At the r2SCAN-D4//ωB97X-D3(BJ) level, the gas-phase ion-pair formation e⁻ + SiMe3(CH2tBu) → SiMe3⁻ + CH2tBu⁺ (rearranged) + e⁻ (remark: not checked against measurements) shows a thermochemical threshold at 0 K of 9.19 eV. According to PBE0-D3(BJ)//ωB97X-D3(BJ), the gas-phase ion-pair formation e⁻ + SiCl2BrI → SiCl2I⁺ + Br⁻ + e⁻ (remark: not checked against measurements) has a thermochemical threshold at 0 K of 8.14 eV. According to B2GP-PLYP-D3(BJ)//ωB97X-D3(BJ), the gas-phase dissociative electron attachment e⁻ + SbHCl2 → SbHCl + Cl⁻ (remark: not checked against measurements) has a thermochemical threshold at 0 K of -0.26 eV. According to B2GP-PLYP-D3(BJ)//ωB97X-D3(BJ), the gas-phase dissociative ionization e⁻ + HfCl2(OMe)2 → HfCl(OMe)2 + Cl⁺ + 2 e⁻ (remark: not checked against measurements) has a thermochemical threshold at 0 K of 18.25 eV. At the CCSD(T)//ωB97X-D3(BJ) level, the gas-phase dissociative ionization e⁻ + SbH2(SiH3) → SbH2 + SiH3⁺ + 2 e⁻ (remark: not checked against measurements) shows a thermochemical threshold at 0 K of 10.50 eV. At the ωB97M-V//ωB97X-D3(BJ) level, gas-phase negative ion formation via e⁻ + CH3CHF2 → CH3CHF⁻ + F (parent molecule: 1,1-difluoroethane) (remark: not checked against measurements) shows a thermochemical threshold at 0 K of 5.10 eV. At the B2GP-PLYP-D3(BJ)//ωB97X-D3(BJ) level, the gas-phase dissociative ionization e⁻ + GaH3(py) → GaH3 + pyridine⁺ + 2 e⁻ (py: pyridine) (remark: not checked against measurements) shows a thermochemical threshold at 0 K of 10.13 eV. At the r2SCAN-D4//ωB97X-D3(BJ) level, the gas-phase dissociative electron attachment e⁻ + Si(OMe)2(OEt) → Si(OMe)(OEt)⁻ + OCH3 (remark: not checked against measurements) shows a thermochemical threshold at 0 K of 2.91 eV. According to ωB97M-V//ωB97X-D3(BJ), the gas-phase dissociative electron attachment e⁻ + ZnH(SMe) → ZnH⁻ + SMe (remark: not checked against measurements) has a thermochemical threshold at 0 K of 2.53 eV. According to B2GP-PLYP-D3(BJ)//ωB97X-D3(BJ), the gas-phase dissociative ionization e⁻ + Co(NH2)(chd) → Co(NH2) + chd⁺ + 2 e⁻ (chd: 1,3-cyclohexadiene) (remark: not checked against measurements; a ground state's spin is unsure; spin-contaminated) has a thermochemical threshold at 0 K of 9.80 eV. At the B2GP-PLYP-D3(BJ)//ωB97X-D3(BJ) level, the gas-phase dissociative electron attachment e⁻ + Ga(AsH3) → Ga⁻ + AsH3 (remark: not checked against measurements; an atom's spin-orbit lowering may be too small) shows a thermochemical threshold at 0 K of 0.04 eV. At the PBE0-D3(BJ)//ωB97X-D3(BJ) level, the gas-phase dissociative electron attachment e⁻ + iPr-amd → (CH3)2CHNC(CH3)N + iPr⁻ (parent molecule: the neutral radical of the N,N'-diisopropylacetamidinato ligand) (remark: not checked against measurements) shows a thermochemical threshold at 0 K of 3.44 eV. According to CCSD(T)//ωB97X-D3(BJ), the electron-induced dipolar dissociation of gaseous FeBr2(CO) into Br⁻ and FeBr(CO)⁺ (remark: not checked against measurements) has a thermochemical threshold at 0 K of 7.84 eV. At the PBE0-D3(BJ)//ωB97X-D3(BJ) level, the gas-phase ion-pair formation e⁻ + Ge(OEt) → Ge⁻ + OEt⁺ (rearranged) + e⁻ (remark: not checked against measurements) shows a thermochemical threshold at 0 K of 8.63 eV. According to PBE0-D3(BJ)//ωB97X-D3(BJ), the gas-phase DEA channel InF(OH) + e⁻ → InF⁻ + OH (remark: not checked against measurements) has a thermochemical threshold at 0 K of 1.20 eV. According to r2SCAN-D4//ωB97X-D3(BJ), the gas-phase dissociative ionization e⁻ + Ta(NEt)Br3 → Ta(NEt)Br2⁺ + Br + 2 e⁻ (remark: not checked against measurements) has a thermochemical threshold at 0 K of 11.89 eV. According to r2SCAN-D4//ωB97X-D3(BJ), the gas-phase DEA reaction WCl3(OH) + e⁻ → WCl2(OH) + Cl⁻ (remark: not checked against measurements) has a thermochemical threshold at 0 K of 0.33 eV. At the ωB97M-V//ωB97X-D3(BJ) level, the gas-phase dissociative ionization e⁻ + MnCp2 → MnCp⁺ + Cp + 2 e⁻ (remark: not checked against measurements; a ground state's spin is unsure) shows a thermochemical threshold at 0 K of 9.65 eV. At the r2SCAN-D4//ωB97X-D3(BJ) level, the gas-phase electron-impact dissociative ionization e + WOI → WO⁺ + I + 2e (remark: not checked against measurements) shows a thermochemical threshold at 0 K of 11.15 eV. At the B2GP-PLYP-D3(BJ)//ωB97X-D3(BJ) level, electron-impact ion-pair formation from gas-phase RuCl(CO) producing RuCl⁻ and CO⁺ (remark: not checked against measurements; a ground state's spin is unsure) shows a thermochemical threshold at 0 K of 14.58 eV. According to B2GP-PLYP-D3(BJ)//ωB97X-D3(BJ), the gas-phase ion-pair formation e⁻ + AlCl2(PH3) → AlCl2⁻ + PH3⁺ + e⁻ (remark: not checked against measurements) has a thermochemical threshold at 0 K of 7.99 eV. At the PBE0-D3(BJ)//ωB97X-D3(BJ) level, the gas-phase dissociative ionization e⁻ + Rh(MeCp)(C2H4) → Rh(MeCp)⁺ + C2H4 + 2 e⁻ (remark: not checked against measurements) shows a thermochemical threshold at 0 K of 8.22 eV. At the B2GP-PLYP-D3(BJ)//ωB97X-D3(BJ) level, the gas-phase DEA channel InCl3(OH2) + e⁻ → InCl3⁻ + H2O (remark: not checked against measurements) shows a thermochemical threshold at 0 K of -1.64 eV. According to B2GP-PLYP-D3(BJ)//ωB97X-D3(BJ), the gas-phase ion-pair formation e⁻ + (SiMeCl2)2 → CH3SiClSiCl2CH3⁺ (rearranged) + Cl⁻ + e⁻ (parent molecule: 1,1,2,2-tetrachloro-1,2-dimethyldisilane) (remark: not checked against measurements) has a thermochemical threshold at 0 K of 7.96 eV. According to PBE0-D3(BJ)//ωB97X-D3(BJ), the gas-phase dissociative ionization e⁻ + InOI → InO⁺ (as loosely held pieces) + I + 2 e⁻ (remark: not checked against measurements) has a thermochemical threshold at 0 K of 11.04 eV. At the PBE0-D3(BJ)//ωB97X-D3(BJ) level, the gas-phase DEA channel Sn(OH)3 + e⁻ → Sn(OH)2⁻ + OH (remark: not checked against measurements) shows a thermochemical threshold at 0 K of 1.21 eV. According to B2GP-PLYP-D3(BJ)//ωB97X-D3(BJ), the gas-phase ion-pair formation e⁻ + BMe(AsH3) → B(AsH3)⁺ + CH3⁻ + e⁻ (remark: not checked against measurements; a ground state's spin is unsure) has a thermochemical threshold at 0 K of 10.49 eV. At the ωB97M-V//ωB97X-D3(BJ) level, the gas-phase dissociative ionization e⁻ + HfF(NMe2) → HfF + NMe2⁺ + 2 e⁻ (remark: not checked against measurements; a ground state's spin is unsure; the ion is taken intact, though it has a lower isomer) shows a thermochemical threshold at 0 K of 12.64 eV. At the ωB97M-V//ωB97X-D3(BJ) level, the gas-phase dissociative electron attachment e⁻ + HNiPr2 → NiPr2⁻ + H (parent molecule: diisopropylamine) (remark: not checked against measurements) shows a thermochemical threshold at 0 K of 3.23 eV. According to r2SCAN-D4//ωB97X-D3(BJ), the gas-phase DEA reaction MoBr4 + e⁻ → MoBr3 + Br⁻ (remark: not checked against measurements) has a thermochemical threshold at 0 K of -0.20 eV. At the r2SCAN-D4//ωB97X-D3(BJ) level, the gas-phase ion-pair formation e⁻ + Co(CO)(NO)(SMe2) → Co(NO)(SMe2)⁻ + CO⁺ + e⁻ (remark: not checked against measurements) shows a thermochemical threshold at 0 K of 15.55 eV. According to CCSD(T)//ωB97X-D3(BJ), the gas-phase electron-impact dissociative ionization e + ZnF(OH) → Zn(OH)⁺ + F + 2e (remark: not checked against measurements) has a thermochemical threshold at 0 K of 13.98 eV.